Simulation summary

1. La8As3NSe4 [R-3m]: r2SCAN+rVV10 cell volume per atom 27.4 Å³/atom
2. KLiPtBr6 [P312]: r2SCAN+rVV10 cell volume per atom 30.5 Å³/atom
3. Zr6PdSb2 [P-62m]: r²SCAN cell volume per atom 22.0 Å³/atom
4. Ba3ScMo2O9 [Cm]: r2SCAN+U cell volume per atom 13.7 Å³/atom
5. Ga<sub>5</sub>Ir<sub>6</sub>Co [Immm]: r²SCAN cell volume per atom 13.7 Å³/atom
6. Fr2SnAs2S6 [P-3m1]: r2SCAN+rVV10 cell volume per atom 29.0 Å³/atom
7. SrNiS2 [P4/nmm]: r²SCAN cell volume per atom 20.3 Å³/atom
8. Al<sub>10</sub>Rh<sub>2</sub>Sr [Cmcm]: r²SCAN cell volume per atom 16.5 Å³/atom
9. Ga<sub>2</sub>Pd<sub>2</sub>ZrMg [P-3m1]: r²SCAN cell volume per atom 16.9 Å³/atom
10. Ba4SiSb4 [P42/nmc]: r2SCAN+rVV10 cell volume per atom 39.0 Å³/atom
11. HgCaP<sub>2</sub>O<sub>7</sub> [P-1]: r²SCAN cell volume per atom 12.3 Å³/atom
12. CsLiHgBr4 [P21/m]: r2SCAN+rVV10 cell volume per atom 32.0 Å³/atom
13. W<sub>5</sub>V<sub>3</sub> [P4/mmm]: r²SCAN cell volume per atom 14.8 Å³/atom
14. Mn<sub>2</sub>Li<sub>3</sub>Cl<sub>7</sub> [Cmc2<sub>1</sub>]: r2SCAN+U cell volume per atom 20.3 Å³/atom
15. WAl<sub>2</sub>NaO<sub>6</sub> [C2/c]: r2SCAN+U cell volume per atom 11.5 Å³/atom
16. RbNCl [P2<sub>1</sub>/c]: r2SCAN+rVV10 cell volume per atom 34.5 Å³/atom